Formula & Symmetry & Functional & Result \\
\hline
Ba₄PtZn₃ & Pmm2, No. 25 & DFT-r2SCAN & R at λ = 450 nm 35 %; R at λ = 550 nm 54 %; R at λ = 633 nm 59 %; R at λ = 650 nm 59 % \\
Li₂O₂₀P₄U₃ & P1̄, No. 2 & DFT-r2SCAN & closest P–O contact distance 1.50 Å; closest U–O contact distance 1.76 Å; closest Li–O contact distance 1.89 Å \\